First-principles data

| crystal | space group | case | functional | remark | γ_surf [J m-2] |
|---|---|---|---|---|---|
| tetragonal CaFeSn3 | I4mm | (100) facet, 9.4-Å-thick slab | HSE06 | doubtful: it includes the strain energy of another functional's geometry | 0.49 |
| tetragonal VNi2Al3 | P4/mmm | (110) facet, 5.9-Å-thick slab | WC | doubtful: it includes the strain energy of another functional's geometry | 2.04 |